Calculated properties

Calculations on an O vacancy near the interface of Al2O3 on In0.5Ga0.5As(110) (0.8 Å into the amorphous Al2O3 from interface 2, the lower (110) face of In0.5Ga0.5As against Al2O3, at a site bonded to 2 Al + 1 Ga) with hybrid DFT (HSE06) (remark: one site in one model; shallow levels aren't counted; includes a wider rearrangement of the stack) yield a stable charge state for E_F from E_V to E_C in In0.5Ga0.5As of 0.00 e.